Calculated properties

## Pt₆InAs (P4/mmm)
r²SCAN results
average volume per atom: 15.9 A^3/atom

## TlInVBr₆ (P-31c)
r2SCAN+U+rVV10 shifted to the HSE06 gap results
computed optical absorption onset relative to Eg: 0.12 eV
direct absorption edge (α = 10 μm⁻¹): 2.83 eV
α_dir(589 nm): 0.00 per μm
ideal PCE at 0.5 μm absorber thickness (direct transitions only): 7.2 %

## Sc₃NiIr₂ (Cmmm)
r²SCAN results
ΔEf: -0.91 eV/atom

## ScCrV₂O₆ (P1)
r2SCAN+U results
modulus of elasticity in shear: 91.9 GPa
Young's modulus of elasticity: 241 GPa
negative ratio of transverse to axial strain: 0.31
mass per unit volume: 4.69 g cm⁻³
inverse volume compressibility: 212 GPa
universal anisotropy: 0.08

## Nb₅Ru₆In (P2/m)
r²SCAN results
resistivity–mean free path product along the worst axis: 23.4 ×10⁻¹⁶ Ω m²

## YPd₆Cu (P4/mmm)
r²SCAN results
R(450 nm): 56 %
R(550 nm): 48 %
R(633 nm): 51 %
R(650 nm): 52 %

## YHfN2 (R-3m)
r²SCAN results
average partial charge on yttrium by Bader partitioning: 1.78 e
average partial charge on hafnium by Bader partitioning: 2.19 e
average partial charge on nitrogen by Bader partitioning: -1.99 e

## Hf2TiNi4As4 (Pm)
r²SCAN results
nearest-neighbour bond length d(Ni–As): 2.34 angstrom
nearest-neighbour bond length d(Hf–As): 2.58 angstrom
nearest-neighbour bond length d(Ti–As): 2.65 angstrom

## NiCu₃Al₂ (Cmmm)
r²SCAN results
nearest-neighbour bond length d(Ni–Al): 2.43 angstrom
distance between nearest copper atoms: 2.53 angstrom

## Mn(NH₃)₂Br₂ (C2/m)
r2SCAN+U+rVV10 results
average partial charge on manganese by Bader partitioning: 1.41 e
average partial charge on nitrogen by Bader partitioning: -1.21 e
average partial charge on hydrogen by Bader partitioning: 0.42 e
average partial charge on bromine by Bader partitioning: -0.74 e

## Mg₂Ga₁₃ (R-3m)
r²SCAN results
principal component of the electric field gradient at the magnesium site: -1.05 ×10²¹ V/m²
ηQ(Mg): 0.00
Mg quadrupolar coupling constant CQ (absolute value): 5.07 MHz
highest pure quadrupole resonance frequency of magnesium: 1.52 MHz

## Ru5RhAl6 (Cmmm)
r²SCAN results
width of the hyperbolic region: 0.00 eV
mean imaginary dielectric constant ε₂ due to interband transitions at wavelengths of 800 to 2500 nm: 7.4

## La₈CoIn₃ (P6₃mc)
r²SCAN results
n(In 5s) per atom summed over filled states: 1.2
normalized first moment of the occupied In 5s projected density of states about EF: -5.38 eV
n(In 5p) per atom summed over filled states: 2.2
normalized first moment of the occupied In 5p projected density of states about EF: -1.36 eV

## lithium orthoniobate (Pmn2₁)
r²SCAN results
bulk modulus: 63 GPa

## BaIr₄Ge₆ (I-42m)
r²SCAN results
mean imaginary dielectric constant ε₂ due to interband transitions at wavelengths of 800 to 2500 nm: 8.8

## BeN₆O₁₄ (Fdd2)
HSE06 results
computed smallest direct gap: 3.19 eV
computed Eg^SOC: 3.17 eV